Computed values

DFT (r2SCAN) predicts that the (201) surface of HfZr5N5 in C2/m has a workfunction of 2.6 eV.
r2SCAN+rVV10 gives a (212)-oriented surface of Zr₃In in P4/mmm, tetragonal a workfunction of 3.8 eV.
DFT (r2SCAN) predicts that the (210) surface of epsilon-Ti2N in P42/mnm has a workfunction of 3.9 eV.
DFT (r2SCAN) predicts that a (013)-oriented surface of orthorhombic TiNiSi (non-spin-polarized) has a workfunction of 4.4 eV.
DFT (r2SCAN) gives a (221)-oriented surface of Pd₁₃Te₂ in P1̄, triclinic a workfunction of 5.0 eV.
DFT (r2SCAN) gives the (131) surface of Mn6CoOs in Cmmm a workfunction of 4.0 eV.
r2SCAN+rVV10 gives a (114)-oriented surface of D023-ZrGa₃ a workfunction of 4.2 eV.
DFT (r2SCAN) predicts that a (001)-oriented surface of Ba₃Ge₂Si₂ in Immm, orthorhombic has a workfunction of 2.0 eV.